amorphous InGaZnO4 with a low mass density of 5.53 g cm⁻³, O atom (of a hydroxyl; neighbours Ga at 1.91 Å (which has 4 O), Zn at 2.01 Å (4 O), In at 2.41 Å (6 O); H at 0.996 Å; 1.0 Å from the defect) at interstitial H (charge +1; as a hydroxyl; nearest metals Zn at 2.4 Å, Ga at 2.5 Å, Ga at 2.5 Å, In at 2.6 Å and In at 3.0 Å) by LAK with a full core hole on r²SCAN geometries (remark: such values missed their lab check; a learned potential made the glass) => change in oxygen K-edge X-ray absorption onset energy from that of the same atom without the defect 2.01 eV, O K-edge NEXAFS centroid shift referenced to the same atom without the defect 1.19 eV
dissociative electron attachment to gas-phase PtBr(CO)2 producing PtBr(CO)⁻ and CO by CCSD(T)//ωB97X-D3(BJ) (remark: not checked against measurements) => thermochemical threshold at 0 K -2.75 eV
gaseous Rh(C2H4)2, name: bis(ethylene)rhodium by binary-encounter-Bethe (BEB) theory on Hartree-Fock orbitals with an ωB97M-V threshold (remark: not checked against measurements; Hartree-Fock's electronic state may differ from DFT's) => peak value of the total electron ionisation cross-section Q_ion 17.3 Å², electron energy at the ionization cross section maximum 74 eV
hydroxylated α-Al2O3(0001), with 15.3 bridging OH per nm², reaction O-H* + O-AlMe2* → (O)2AlMe* + CH4 (later ligand exchange; following O-H* + AlMe3 → O-AlMe2* + CH4; the grafted Al is bonded to one O and one OH of the surface), 1.37 nm² cell by transition-state theory on HSE06-D3(BJ)//r²SCAN+rVV10 (remark: r2SCAN+rVV10 missed its lab check on barriers) => log10 of the rate constant in s⁻¹ at 100 °C 3.8, log10 of the rate constant in s⁻¹ at 200 °C 5.8, log10 of the rate constant in s⁻¹ at 300 °C 7.0, log10 of the rate constant in s⁻¹ at 400 °C 8.0